{"formula": "rhombohedral Cl6HgRb2Zr", "sg": "R-3", "xc": "r2SCAN+rVV10", "mean electron effective mass [electron masses]": 3.10}